(001)-oriented RuCoAl2 surface (space group P2_1, monoclinic), 9.3 Å film; MACE-MPA-0 (machine-learned potential); surface energy 1.91 J/m2
BaMn2P2, (101) film, about 11 Å thick; r²SCAN; magnetic moment 0.93 μB/atom